Calculated properties

[DD-PBE0 on HSE06 geometries] beta-trisilicon tetranitride, phosphorus–boron defect pair (P_Si–B_Si), charge +1, spin 1/2, about C1 symmetry, nucleus: Si with 4 N at 1.72 to 1.77 Å, 3.25 Å from the atom with the most spin (remark: the isotropic part lacks core polarization): isotropic part of the ²⁹Si hyperfine tensor = 4.91 MHz, anisotropic ²⁹Si hyperfine constant b (A∥ = a + 2b) = -0.47 MHz
[transition-state theory on rev-vdW-DF2//r2SCAN+rVV10] clean (100) surface of TiN, reaction [CH3O]* + Ru(tmm)(CO)3 → [CH3O]Ru(tmm)(CO)2* + CO (Ru(tmm)(CO)3 = tricarbonyl(trimethylenemethane)ruthenium) at a full inhibitor layer of trimethoxy(propyl)silane (bound by Si(nPr)(OMe)3 → SiC5H13O2* + CH3O*; 1.7 per nm²), less one molecule per cell,, 1.78 nm² cell, gas at 10 Pa (remark: not checked against measurements; a spectator ligand has slipped on or left its metal; from a constrained structure, not a true saddle; with estimated vibrations): lg(r_net / s⁻¹) per site, competing pathways excluded, T = 150 °C = -10.4, lg(r_net / s⁻¹) per site, competing pathways excluded, T = 250 °C = -8.9, lg(r_net / s⁻¹) per site, competing pathways excluded, T = 350 °C = -7.8